crystal	symmetry	system	theory	result
Sc8O6N	Fm-3m	spin-orbit: if heavy	r2SCAN with the coupling to phonons	linear specific heat coefficient γel (r2SCAN, incl. any SOC correction) 18.39 mJ/(mol K²)
B3N2	I-43d	-	r2SCAN with independent particles and HSE06's gap, at long wavelengths	IPA birefringence Δn(0) in the static limit 0.000; n(0) (IPA) 2.16
zinc metaborate	I-4	-	HSE06 hybrid DFT	magnetization M 0.0 Bohr magnetons per atom
WTe3O12	R-3	-	r2SCAN meta-GGA	ΔHf -1.3 eV atom⁻¹